## MoN in Pnma, dissolved Hf, rich limits set by the pure elements or spontaneous vacancies, ignoring other compounds
RPBE on r2SCAN geometries results
remark: the same calculation in r2SCAN missed its lab check; the perfect host can distort, which makes this less sure; this route is in doubt
equilibrium activation energy of diffusion by Mo vacancies, from its most stable site (Mo-rich): 2.98 eV
equilibrium activation energy of diffusion by Mo vacancies, from its most stable site (N-rich): 2.54 eV

## Mo3Al in Pm-3n, dissolved Os, rich limits set by the pure elements or spontaneous vacancies, ignoring other compounds
optB86b-vdW on r2SCAN geometries results
remark: the same calculation in r2SCAN missed its lab check; this route is in doubt
equilibrium activation energy of diffusion by Mo vacancies, from its most stable site (Mo-rich): 6.20 eV
equilibrium activation energy of diffusion by Mo vacancies, from its most stable site (Al-rich): 5.90 eV

## MoC in P-6m2, dissolved Si, rich limits set by the pure elements or spontaneous vacancies, ignoring other compounds
RPBE on r2SCAN geometries results
remark: the same calculation in r2SCAN missed its lab check
equilibrium activation energy of diffusion by Mo vacancies, from its most stable site (Mo-rich): 9.10 eV
equilibrium activation energy of diffusion by C vacancies, from its most stable site (Mo-rich): 3.61 eV
equilibrium activation energy of diffusion by Mo vacancies, from its most stable site (C-rich): 8.00 eV
equilibrium activation energy of diffusion by C vacancies, from its most stable site (C-rich): 3.97 eV

## Mo3Si in Pm-3n, No. 223, K impurity, chemical-potential range limited by precipitation of the pure elements or by vacancies forming spontaneously, without other compounds as competing phases
r2SCAN results
remark: this method missed its lab check
equilibrium activation energy of diffusion by Mo vacancies, from its most stable site (Mo-rich): 4.18 eV
equilibrium activation energy of diffusion by Mo vacancies, from its most stable site (Si-rich): 3.74 eV

## MoP in P-6m2, No. 187, Ni impurity, chemical-potential range limited by precipitation of the pure elements or by vacancies forming spontaneously, without other compounds as competing phases
r2SCAN results
remark: this method missed its lab check
equilibrium activation energy of diffusion by Mo vacancies, from its most stable site (Mo-rich): 6.32 eV
equilibrium activation energy of diffusion by Mo vacancies, from its most stable site (P-rich): 4.53 eV